Relaxed structures from a DFT study of an ordered monolayer of the alcohol C12H26O (R-OH → RO* + ½ H2, R = dodecyl) on bare Au(111)

They can include metastable forms, forms that only their symmetry keeps from distorting, and reference structures, such as a clean host or a free molecule. Many lattices were held, and may come from another functional. Learned potentials proposed many of the starting structures, and made any amorphous part.

A slab (20 Au, 24 C, 50 H and 2 O atoms), relaxed in rev-vdW-DF2 with the first 10 atoms held:
96
Lattice="-1.4497 7.5328 0 -4.3491 -2.5109 0 0 0 42" pbc="T T F"
Au -4.349 -0.837 1
Au -1.45 -0.837 1
Au -2.899 1.674 1
Au -4.349 4.185 1
Au -1.45 4.185 1
Au -2.899 -1.674 3.367
Au -4.349 0.837 3.367
Au -1.45 0.837 3.367
Au -2.899 3.348 3.367
Au -1.45 5.859 3.367
Au -4.311 2.512 5.743
Au -1.409 2.476 5.708
Au -2.89 5.015 5.747
Au -2.861 -0.007 5.763
Au -5.761 4.997 5.784
Au -4.212 -0.755 8.1
Au -2.951 1.746 8.113
Au -1.434 4.114 8.065
Au -2.847 6.53 8.149
Au -4.372 4.172 8.181
O -1.379 0.86 9.572
O -4.151 4.021 10.275
H -4.891 2.066 10.519
H -1.746 5.869 10.724
C -5.025 3.11 10.909
C -1.256 0.985 10.999
H -0.246 0.625 11.279
H -1.319 2.063 11.251
H -2.301 -0.854 11.432
H -3.326 0.599 11.47
C -2.33 0.207 11.751
C -4.753 3.126 12.407
H -3.716 2.791 12.595
H -4.81 4.176 12.752
H -1.323 3.728 12.87
H -2.429 5.1 12.94
C -1.398 4.785 13.19
C -2.12 0.316 13.268
H -1.095 -0.017 13.517
H -2.17 1.382 13.567
H -3.066 -1.551 13.822
H -4.149 -0.156 13.876
C -3.118 -0.483 14.109
C -1.177 4.889 14.696
H -4.495 2.059 14.942
H -1.238 5.955 14.995
H -2.107 3.014 15.243
H -3.201 4.401 15.286
C -2.169 4.083 15.528
C -2.866 -0.353 15.615
H -1.829 -0.669 15.839
H -2.921 0.716 15.902
H -5.224 5.306 16.213
H -0.527 1.665 16.259
C -3.837 -1.155 16.485
C -1.923 4.228 17.027
H -0.887 3.917 17.259
H -1.982 5.3 17.302
H -2.833 2.36 17.627
H -3.932 3.741 17.666
C -2.894 3.433 17.895
C -3.572 -0.999 17.984
H -2.532 -1.307 18.206
H -3.63 0.074 18.254
H -1.573 7.179 18.618
H -1.226 1.026 18.656
C -0.184 0.722 18.875
C -2.626 3.6 19.389
H -1.584 3.3 19.61
H -2.691 4.674 19.652
H -3.509 1.729 20.014
H -4.625 3.098 20.046
C -3.582 2.804 20.273
C -4.251 -1.61 20.368
H -4.313 -0.533 20.623
H -4.656 5.625 20.581
H -2.228 6.569 21.034
H -1.893 0.407 21.066
C -0.846 0.115 21.279
C -3.317 2.984 21.767
H -2.271 2.702 21.993
H -3.403 4.058 22.026
H -4.155 1.1 22.401
H -0.958 4.947 22.401
C -4.263 2.173 22.651
C -0.556 0.313 22.769
H -0.652 1.387 23.018
H -5.301 5.072 22.97
H -2.531 -0.252 23.504
H -2.809 5.946 23.482
C -1.474 -0.507 23.675
C -4.021 2.379 24.145
H -2.99 2.106 24.422
H -4.173 3.434 24.43
H -1.255 -0.335 24.741
H -4.705 1.768 24.756

A slab (20 Au, 24 C, 50 H and 2 O atoms), relaxed in rev-vdW-DF2 with the first 10 atoms held:
96
Lattice="-1.4497 7.5328 0 -4.3491 -2.5109 0 0 0 42" pbc="T T F"
Au -4.349 -0.837 1
Au -1.45 -0.837 1
Au -2.899 1.674 1
Au -4.349 4.185 1
Au -1.45 4.185 1
Au -2.899 -1.674 3.367
Au -4.349 0.837 3.367
Au -1.45 0.837 3.367
Au -2.899 3.348 3.367
Au -1.45 5.859 3.367
Au -2.902 -0.025 5.694
Au -5.788 5 5.735
Au -4.366 2.506 5.782
Au -1.428 2.496 5.775
Au -2.878 4.956 5.771
Au -1.544 -0.876 8.033
Au -4.447 -0.839 8.123
Au -2.967 1.571 8.103
Au -4.416 4.028 8.177
Au -1.579 4.127 8.233
O -3.85 -2.187 9.795
O -1.351 3.993 10.316
H -1.902 1.991 10.671
H -3.215 3.184 10.868
C -2.123 3.03 11.018
C -3.289 -1.823 11.067
H -3.647 5.517 11.074
H -3.438 -0.735 11.227
H -5.321 3.828 11.918
H -0.744 0.081 12.045
C -5.458 4.903 12.141
C -1.785 3.155 12.501
H -0.712 2.929 12.645
H -1.924 4.213 12.793
H -2.513 1.199 13.107
H -3.711 2.493 13.233
C -2.642 2.261 13.397
C -5.006 5.214 13.571
H -3.931 4.984 13.69
H -3.663 -1.234 13.772
H -1.366 5.853 14.386
H -1.095 -0.369 14.461
C -1.471 6.935 14.599
C -2.3 2.439 14.877
H -1.236 2.183 15.042
H -2.394 3.512 15.14
H -3.072 0.542 15.583
H -4.237 1.869 15.659
C -3.172 1.619 15.825
C -5.435 4.683 16.056
H -4.367 4.435 16.21
H -4.081 -1.769 16.278
H -1.852 5.317 16.812
H -1.561 -0.885 16.88
C -1.944 6.397 17.041
C -2.82 1.844 17.296
H -1.755 1.592 17.462
H -2.913 2.925 17.528
H -3.591 -0.035 18.044
H -4.753 1.295 18.101
C -3.687 1.046 18.268
C -1.584 6.632 18.508
H -0.227 0.18 18.739
H -4.869 3.868 18.672
H -2.357 4.752 19.255
H -3.518 6.083 19.313
C -2.453 5.833 19.481
C -3.331 1.291 19.735
H -2.263 1.05 19.899
H -3.432 2.371 19.959
H -4.08 -0.591 20.495
H -0.908 3.236 20.547
C -4.188 0.49 20.714
C -2.098 6.075 20.948
H -5.38 3.321 21.111
H -0.749 -0.377 21.174
H -2.847 4.192 21.708
H -4.023 5.511 21.765
C -2.954 5.273 21.928
C -3.836 0.744 22.179
H -2.767 0.511 22.347
H -3.948 1.824 22.399
H -4.56 -1.14 22.95
H -1.408 2.666 22.972
C -4.689 -0.061 23.16
C -2.595 5.527 23.393
H -1.52 5.316 23.542
H -2.724 6.603 23.617
H -3.277 3.615 24.193
H -4.499 4.905 24.259
C -3.423 4.694 24.37
C -4.354 0.222 24.624
H -3.298 -0.009 24.841
H -4.517 1.285 24.869
H -0.627 2.134 25.308
H -3.146 4.9 25.416

A slab (20 Au, 24 C, 50 H and 2 O atoms), relaxed in rev-vdW-DF2 with the first 10 atoms held:
96
Lattice="-1.4497 7.5328 0 -4.3491 -2.5109 0 0 0 42" pbc="T T F"
Au -4.349 -0.837 1
Au -1.45 -0.837 1
Au -2.899 1.674 1
Au -4.349 4.185 1
Au -1.45 4.185 1
Au -2.899 -1.674 3.367
Au -4.349 0.837 3.367
Au -1.45 0.837 3.367
Au -2.899 3.348 3.367
Au -1.45 5.859 3.367
Au -4.342 -2.479 5.709
Au -2.869 5.019 5.701
Au -2.872 0.011 5.806
Au -4.291 2.489 5.757
Au -1.42 2.523 5.792
Au -4.372 4.241 8.031
Au -1.444 -0.789 8.061
Au -1.398 4.201 8.104
Au -4.247 -0.779 8.184
Au -2.955 1.821 8.278
O -2.452 5.383 9.804
O -1.379 1.468 9.882
H -0.813 3.269 10.801
H -1.469 6.905 10.866
C -2.017 5.957 11.037
C -1.21 2.266 11.056
H -3.194 3.07 11.294
H -2.448 -0.624 11.374
H -1.318 5.253 11.532
H -0.445 1.757 11.68
C -2.506 2.404 11.849
H -2.99 1.413 11.907
C -3.242 6.199 11.91
H -3.802 5.248 11.99
H -0.952 0.167 13.233
H -1.735 3.919 13.199
C -1.465 -0.809 13.309
C -2.243 2.938 13.262
H -4.204 3.776 13.636
H -3.422 0.023 13.702
H -1.531 2.265 13.776
H -2.197 6.043 13.806
C -3.496 3.082 14.126
H -3.227 -1.645 14.243
C -2.709 -0.668 14.188
H -4.019 2.109 14.187
C -3.188 3.579 15.54
H -2.669 4.555 15.481
C -2.41 -0.178 15.604
H -1.882 0.793 15.554
H -5.142 4.411 15.949
H -4.361 0.674 15.983
H -2.47 2.888 16.023
H -1.708 -0.878 16.096
C -4.426 3.715 16.426
H -4.193 -1.001 16.511
C -3.661 -0.032 16.469
H -4.945 2.74 16.481
H -2.836 1.415 17.849
C -4.115 4.202 17.843
H -3.595 5.177 17.79
C -3.364 0.443 17.891
H -0.268 0.016 18.254
H -3.399 3.507 18.321
H -0.97 3.795 18.285
H -2.659 -0.261 18.372
C -5.353 4.337 18.728
C -4.61 0.582 18.764
H -0.786 2.12 18.811
H -1.529 5.875 18.78
H -3.062 -1.742 20.089
H -3.776 2.034 20.13
C -5.038 4.819 20.144
C -4.299 1.061 20.182
H -1.187 0.641 20.56
H -4.324 4.119 20.618
H -1.902 4.406 20.597
H -3.585 0.362 20.655
C -0.473 -0.058 21.035
H -1.706 2.738 21.136
C -1.185 3.711 21.073
H -2.45 6.504 21.096
H -3.947 -1.12 22.371
C -0.148 0.435 22.446
H -4.654 2.654 22.401
C -0.856 4.21 22.481
H -2.108 1.303 22.845
H -5.254 4.747 22.932
H -2.823 5.066 22.875
H -4.511 0.991 22.969
C -1.385 0.625 23.323
C -2.089 4.404 23.362
H -1.899 -0.333 23.502
H -2.592 3.445 23.564
H -1.124 1.052 24.305
H -1.827 4.854 24.333

A slab (12 Au, 12 C, 25 H and 1 O atoms), relaxed in rev-vdW-DF2 with the first 6 atoms held:
50
Lattice="0 5.0219 0 -4.3491 -2.5109 0 0 0 42" pbc="T T F"
Au -1.45 -0.837 1
Au -2.899 1.674 1
Au 0 1.674 1
Au -2.899 -1.674 3.367
Au -1.45 0.837 3.367
Au 0 3.348 3.367
Au -2.911 0.008 5.738
Au -4.326 -2.492 5.764
Au -1.464 2.478 5.764
Au -1.407 4.156 8.033
Au -4.286 -0.964 8.175
Au -2.746 1.681 8.229
O -3.799 0.486 9.863
H -2.181 -0.575 10.701
H -4.239 -1.942 10.93
C -3.142 -0.095 10.993
C -4.063 -1.115 11.648
H -2.898 0.723 11.703
H -0.696 1.88 11.818
H -2.557 2.839 12.786
H -0.376 4.055 12.916
C -3.526 -1.677 12.964
C -0.152 4.879 13.62
H -3.311 -0.848 13.665
H -1.118 0.372 13.794
H -3.03 1.274 14.772
C -3.995 1.791 14.941
H -0.849 2.503 14.902
H -3.77 2.619 15.642
C -0.63 3.336 15.597
H -1.597 3.853 15.756
H -3.515 -0.253 16.773
H -1.328 0.967 16.905
C -0.135 2.774 16.929
H -4.268 1.099 17.622
C -1.118 1.811 17.591
H -2.089 2.325 17.739
H -4.002 -1.758 18.782
H -1.808 -0.542 18.939
C -0.622 1.27 18.931
C -1.603 0.315 19.61
H -0.407 2.117 19.61
H -2.576 0.826 19.746
H -0.14 4.306 20.821
C -1.11 -0.203 20.961
H -2.31 2.998 20.999
C -2.098 -1.151 21.637
H -0.903 0.656 21.626
H -3.059 -0.646 21.832
H -1.714 3.499 22.6

A slab (12 Au, 12 C, 25 H and 1 O atoms), relaxed in rev-vdW-DF2 with the first 6 atoms held:
50
Lattice="0 5.0219 0 -4.3491 -2.5109 0 0 0 42" pbc="T T F"
Au -1.45 -0.837 1
Au -2.899 1.674 1
Au 0 1.674 1
Au -2.899 -1.674 3.367
Au -1.45 0.837 3.367
Au 0 3.348 3.367
Au -1.444 2.511 5.737
Au -2.907 -0.021 5.765
Au -0.022 0.025 5.766
Au -1.61 -0.823 8.145
Au -2.942 1.665 8.057
Au -0.084 1.537 8.232
O -0.532 3.14 9.839
H -2.256 1.172 10.769
H -2.163 3.646 11.029
C -1.232 3.047 11.081
C -1.582 1.632 11.522
H -0.662 1.015 11.553
H -0.589 3.519 11.853
H -3.234 -0.267 12.786
H -3.196 2.268 12.808
C -2.267 1.67 12.892
C -2.606 0.308 13.492
H -1.677 -0.281 13.622
H -1.624 2.222 13.605
H -4.254 1.014 14.702
H -4.292 -1.51 14.783
C -3.324 0.427 14.836
C -3.667 -0.916 15.478
H -2.699 1.016 15.535
H -2.739 -1.503 15.623
H -0.968 2.332 16.668
H -1.022 -0.188 16.798
C -0.041 1.743 16.816
H -3.764 -0.168 17.505
C -0.39 0.413 17.48
H -3.814 2.334 17.629
H -2.032 1.17 18.669
C -1.103 0.585 18.821
H -2.087 3.677 18.85
C -1.444 -0.733 19.513
H -0.472 1.198 19.493
H -0.517 3.699 19.655
H -3.066 0.035 20.715
C -2.137 -0.546 20.863
H -3.115 2.527 20.938
H -1.495 0.073 21.517
C -2.46 3.157 21.562
H -1.542 2.58 21.761
H -2.968 -1.7 22.525

A slab (12 Au, 12 C, 25 H and 1 O atoms), relaxed in rev-vdW-DF2 with the first 6 atoms held:
50
Lattice="0 5.0219 0 -4.3491 -2.5109 0 0 0 42" pbc="T T F"
Au -1.45 -0.837 1
Au -2.899 1.674 1
Au 0 1.674 1
Au -2.899 -1.674 3.367
Au -1.45 0.837 3.367
Au 0 3.348 3.367
Au -2.892 -0.023 5.727
Au -0.032 0.005 5.776
Au -1.404 2.517 5.765
Au -2.873 1.689 8.006
Au -1.37 -0.762 8.227
Au -0.033 1.752 8.201
O -2.848 -0.761 9.97
H -3.166 2.188 10.203
H -0.761 2.863 10.778
C -2.894 3.105 10.799
H -3.722 -1.779 11.525
C -1.585 2.826 11.519
H -1.622 1.78 11.882
H -1.234 -0.224 12.342
H -3.491 0.958 12.677
C -1.284 3.751 12.694
C -4.329 0.863 13.393
H -2.119 3.708 13.419
H -0.016 2.299 13.661
H -4.019 -2.269 14.41
H -1.886 1.454 14.626
C -4.038 1.673 14.654
C -2.725 1.282 15.327
H -0.522 4.053 15.372
H -2.728 0.192 15.527
H -2.478 3.121 16.443
H -0.303 1.868 16.605
C -2.461 2.03 16.633
C -1.139 1.654 17.299
H -3.294 1.839 17.338
H -1.115 0.56 17.469
H -0.923 3.471 18.455
H -3.09 -0.287 18.628
C -0.901 2.376 18.624
C -3.937 -0.516 19.304
H -1.742 2.164 19.311
H -3.909 -1.613 19.456
H -3.737 1.282 20.483
C -3.718 0.187 20.644
H -1.544 0.007 20.681
C -2.411 -0.212 21.325
H -0.221 2.478 21.313
H -2.395 -1.293 21.543
H -2.266 0.324 22.277

A slab (28 Au, 24 C, 50 H and 2 O atoms), relaxed in rev-vdW-DF2 with the first 14 atoms held:
104
Lattice="-2.8994 10.0437 0 -4.3491 -2.5109 0 0 0 42" pbc="T T F"
Au -4.349 -0.837 1
Au -1.45 -0.837 1
Au -2.899 1.674 1
Au -4.349 4.185 1
Au -1.45 4.185 1
Au -5.799 6.696 1
Au -2.899 6.696 1
Au -2.899 -1.674 3.367
Au -4.349 0.837 3.367
Au -1.45 0.837 3.367
Au -5.799 3.348 3.367
Au -2.899 3.348 3.367
Au -4.349 5.859 3.367
Au -2.899 8.37 3.367
Au -4.355 -2.473 5.737
Au -4.329 7.546 5.738
Au -2.912 0.006 5.764
Au -1.423 2.51 5.754
Au -4.325 2.565 5.766
Au -5.796 5.019 5.784
Au -2.899 5.038 5.76
Au -1.415 -0.817 8.139
Au -1.383 4.191 8.086
Au -5.797 6.744 8.065
Au -4.283 -0.796 8.229
Au -2.827 1.693 8.153
Au -4.306 4.118 8.245
Au -2.827 6.76 8.17
O -3.502 5.452 9.915
O -4.237 -1.031 10.326
H -5.285 6.505 10.362
H -3.531 1.674 10.523
H -1.355 2.946 10.671
H -3.342 8.004 10.696
C -4.35 6.119 10.85
C -4.778 0.006 11.116
C -3.81 1.134 11.461
C -3.607 7.277 11.494
H -4.675 5.381 11.61
H -2.873 0.701 11.854
H -2.648 6.894 11.897
H -5.317 2.592 11.997
H -0.747 2.034 12.068
H -3.149 3.834 12.191
H -5.34 8.381 12.159
H -0.421 -0.187 12.38
C -4.436 2.107 12.464
C -4.395 7.997 12.586
C -3.492 3.177 13.013
C -3.58 9.142 13.186
H -4.834 1.522 13.318
H -2.581 2.691 13.414
H -4.676 7.281 13.383
H -2.613 8.741 13.551
H -5.057 4.494 13.738
H -2.902 5.777 13.939
H -2.338 0.254 13.976
C -4.139 4.008 14.124
H -4.591 -0.844 14.15
C -1.379 -0.17 14.332
C -3.223 5.072 14.729
C -0.526 0.943 14.94
H -4.482 3.327 14.928
H -1.65 -0.895 15.123
H -2.296 4.592 15.097
H -3.919 -1.998 15.301
H -4.827 6.298 15.517
H -2.178 2.102 15.724
H -2.703 7.653 15.674
H -4.461 1.023 15.876
C -3.88 5.846 15.873
C -1.217 1.686 16.083
C -2.994 6.939 16.469
C -4.717 0.298 16.674
H -4.172 5.137 16.672
H -2.048 6.49 16.829
H -1.482 0.967 16.881
H -3.749 -0.117 17.019
H -4.608 8.147 17.26
H -6.848 7.004 17.442
H -2.014 3.96 17.475
H -4.271 2.868 17.625
C -3.661 7.697 17.617
C -1.05 3.544 17.828
C -2.781 8.786 18.227
C -4.554 2.156 18.426
H -3.953 6.979 18.408
H -1.309 2.817 18.622
H -6.181 5.824 18.573
H -3.601 1.738 18.806
H -1.49 -0.065 19.049
H -3.708 -1.202 19.247
H -1.877 5.814 19.171
H -4.16 4.783 19.327
C -3.441 9.524 19.392
C -5.262 2.914 19.549
C -3.996 -1.953 20.001
C -4.431 4.062 20.116
H -3.721 8.791 20.171
H -5.519 2.207 20.359
H -5.965 7.652 20.399
H -3.491 3.693 20.556
H -4.497 -1.424 20.827
H -4.977 4.611 20.9

A slab (28 Au, 24 C, 50 H and 2 O atoms), relaxed in rev-vdW-DF2 with the first 14 atoms held:
104
Lattice="-2.8994 10.0437 0 -4.3491 -2.5109 0 0 0 42" pbc="T T F"
Au -4.349 -0.837 1
Au -1.45 -0.837 1
Au -2.899 1.674 1
Au -4.349 4.185 1
Au -1.45 4.185 1
Au -5.799 6.696 1
Au -2.899 6.696 1
Au -2.899 -1.674 3.367
Au -4.349 0.837 3.367
Au -1.45 0.837 3.367
Au -5.799 3.348 3.367
Au -2.899 3.348 3.367
Au -4.349 5.859 3.367
Au -2.899 8.37 3.367
Au -5.759 5.039 5.746
Au -4.348 7.587 5.716
Au -2.898 0.026 5.751
Au -0.024 0.043 5.78
Au -4.367 2.555 5.768
Au -1.407 2.556 5.769
Au -2.902 5.045 5.769
Au -2.875 1.811 8.05
Au -5.765 6.787 8.074
Au -2.908 6.872 8.084
Au -4.387 -0.693 8.244
Au -1.392 -0.683 8.179
Au -4.393 4.345 8.243
Au -1.367 4.362 8.193
O -2.824 4.511 9.918
O -2.822 -0.656 9.962
H -5.709 7.31 10.352
H -2.76 2.521 10.616
H -3.414 8.22 10.617
H -4.844 1.055 10.78
C -5.541 8.298 10.859
C -2.632 3.57 10.975
C -4.14 8.315 11.452
C -1.245 3.743 11.578
H -3.409 -1.674 11.656
H -3.417 3.752 11.74
H -5.476 2.285 11.895
H -3.963 9.31 11.906
H -4.02 6.223 11.993
H -6.082 4.644 12.251
H -1.077 1.751 12.399
H -3.164 0.39 12.508
C -3.882 7.21 12.474
C -0.959 2.797 12.743
C -2.474 7.304 13.062
C -3.907 0.481 13.323
H -4.627 7.273 13.291
H -6.656 5.823 13.438
H -1.713 2.939 13.543
H -3.809 1.516 13.703
H -2.351 5.28 13.831
H -4.402 3.794 13.99
H -3.704 -1.541 14.073
H -1.425 -0.466 14.2
C -2.206 6.315 14.195
C -3.576 -0.504 14.443
C -5.156 3.95 14.788
C -2.168 -0.341 15.011
H -2.96 6.46 14.994
H -5.011 4.994 15.13
H -4.315 -0.391 15.262
H -2.038 0.695 15.379
H -5.024 1.952 15.614
H -2.724 2.99 15.707
H -4.89 7.684 15.774
C -4.872 2.997 15.947
H -2.604 8.735 15.921
C -4.758 8.722 16.141
C -3.464 3.149 16.517
C -3.355 8.879 16.723
H -5.615 3.164 16.751
H -2.605 -1.196 16.95
H -3.314 4.195 16.852
H -0.321 -0.125 17.076
H -3.312 1.153 17.337
H -1.014 2.183 17.429
H -3.196 6.871 17.514
C -3.164 2.197 17.673
H -5.26 5.431 17.674
C -3.065 7.912 17.87
C -1.753 2.353 18.237
H -3.901 2.358 18.482
C -6.019 5.564 18.47
H -1.601 3.4 18.566
H -3.823 8.051 18.666
H -5.896 6.602 18.833
H -1.604 0.365 19.072
H -3.634 -1.093 19.179
H -5.852 3.554 19.25
C -1.456 1.41 19.402
H -3.555 4.633 19.44
C -5.729 4.592 19.614
C -4.394 -0.932 19.962
H -2.197 1.582 20.205
C -4.334 4.769 20.209
H -4.245 0.086 20.357
H -2.141 7.237 20.404
H -4.208 5.782 20.625
H -4.19 -1.644 20.778
H -4.137 4.046 21.017

A slab (28 Au, 24 C, 50 H and 2 O atoms), relaxed in rev-vdW-DF2 with the first 14 atoms held:
104
Lattice="-2.8994 10.0437 0 -4.3491 -2.5109 0 0 0 42" pbc="T T F"
Au -4.349 -0.837 1
Au -1.45 -0.837 1
Au -2.899 1.674 1
Au -4.349 4.185 1
Au -1.45 4.185 1
Au -5.799 6.696 1
Au -2.899 6.696 1
Au -2.899 -1.674 3.367
Au -4.349 0.837 3.367
Au -1.45 0.837 3.367
Au -5.799 3.348 3.367
Au -2.899 3.348 3.367
Au -4.349 5.859 3.367
Au -2.899 8.37 3.367
Au -4.348 -2.463 5.718
Au -4.308 7.542 5.748
Au -2.923 0.035 5.784
Au -4.306 2.547 5.773
Au -1.448 2.528 5.755
Au -5.799 5.036 5.771
Au -2.916 5.056 5.773
Au -1.417 -0.755 8.079
Au -1.426 4.309 8.056
Au -5.808 6.86 8.085
Au -4.291 -0.696 8.189
Au -2.937 1.806 8.248
Au -4.269 4.346 8.198
Au -2.948 6.843 8.243
O -5.741 4.518 9.914
O -1.383 1.854 9.967
H -1.372 -0.223 10.359
H -3.431 -1.811 10.638
H -5.692 2.529 10.616
H -3.428 3.572 10.793
C -1.209 0.766 10.867
C -5.563 3.578 10.974
C -4.163 -1.725 11.469
C -4.182 3.749 11.586
H -1.986 0.837 11.656
H -2.007 6.275 11.73
H -3.993 -0.733 11.931
H -4.065 4.802 11.905
H -2.59 8.734 12
H -4.653 7.154 12.27
H -4.022 1.756 12.407
H -1.762 2.907 12.521
C -6.804 7.209 12.486
C -3.905 2.803 12.752
C -5.398 7.304 13.078
C -2.506 2.999 13.335
H -3.203 9.777 13.3
H -4.662 2.946 13.549
H -5.232 8.334 13.453
H -2.409 4.034 13.713
H -5.287 5.282 13.853
H -2.982 6.293 14.009
H -2.301 0.978 14.085
H -4.375 -0.456 14.216
C -5.135 6.317 14.214
C -2.177 2.015 14.456
C -3.734 6.456 14.806
C -0.77 2.183 15.026
H -5.888 6.471 15.012
H -3.583 7.5 15.146
H -2.918 2.128 15.273
H -4.99 0.71 15.389
H -3.614 4.459 15.637
H -5.657 2.981 15.736
H -0.596 0.167 15.796
H -2.657 -1.293 15.931
C -3.458 5.503 15.968
C -0.46 1.206 16.159
C -2.051 5.652 16.543
C -3.404 -1.148 16.736
H -4.203 5.677 16.769
H -6.25 4.186 16.881
H -1.205 1.337 16.969
H -3.267 -0.108 17.089
H -1.898 3.653 17.36
H -3.953 2.18 17.471
H -6.149 6.887 17.523
C -1.756 4.697 17.699
H -3.858 7.949 17.681
C -6.013 7.927 17.881
C -4.699 2.348 18.273
H -2.499 4.855 18.504
C -4.616 8.081 18.478
H -4.553 3.396 18.6
H -3.868 -1.976 18.68
H -4.487 9.116 18.848
H -4.552 0.363 19.116
H -2.236 1.41 19.22
H -4.454 6.066 19.241
C -4.405 1.409 19.443
H -2.158 7.149 19.453
C -4.332 7.099 19.615
C -2.994 1.581 20.003
H -5.147 1.584 20.244
C -2.94 7.269 20.22
H -2.842 2.603 20.388
H -5.098 7.227 20.403
H -2.819 8.274 20.657
H -2.791 0.877 20.826
H -2.747 6.531 21.016
